Compound	Symmetry	System	Theory	Remark	Result
rhombohedral Ga<sub>7</sub>N<sub>4</sub>As<sub>3</sub>	R3m	-	PET-OMAD-S (machine-learned potential)	-	E<sub>form</sub> -0.2 eV per atom
trigonal ZrTa<sub>3</sub>Nb<sub>4</sub>N<sub>8</sub>	P3m1	(0001)-plane biaxial strain: +1%, cell clamped out of plane	r²SCAN	-	⟨d<sub>NN</sub>⟩ 2.220 Å; minimum first-shell coordination distance d<sub>min</sub> of Nb 2.190 Å; longest Nb bond length in the first coordination shell 2.246 Å
chalcopyrite MgSiN<sub>2</sub>	-	at 7.5 GPa	GGA-PBEsol	-	average ε<sub>∞</sub> 4.483
trigonal Ga<sub>3</sub>P<sub>2</sub>As	P3m1	uniaxially strained by +2.25% along [0001], zero transverse strain	GFN1-xTB (tight binding)	-	energy difference ΔE with respect to the unstrained lattice 4.382 meV atom⁻¹; uniaxial normal stress (compression negative) 2.670 GPa
orthorhombic CdHgZnTe<sub>3</sub>	Imm2	-	r²SCAN	-	atomic volume 33 Å3/atom
trigonal Ba<sub>2</sub>CaSi<sub>6</sub>	P-3m1	-	PET-OMat-S (machine-learned potential)	-	lowest ω<sub>opt</sub>(Γ) (< 0 if imaginary) 64.85 cm⁻¹
monoclinic Pb4SSeTe2	C2/m, monoclinic	ε_[100] = +0.75%, uniaxial	rev-vdW-DF2	doubtful	m<sub>h</sub>* (harmonic average over directions) 0.130 mₑ
orthorhombic KBiZr<sub>2</sub>O<sub>6</sub>	Pmm2	uniaxially strained by +3.6% along [010], zero transverse strain	GGA-PBE	doubtful	m<sub>h</sub>* (harmonic average over directions) 1.944 mₑ; energy difference ΔE with respect to the unstrained lattice 10.70 meV atom⁻¹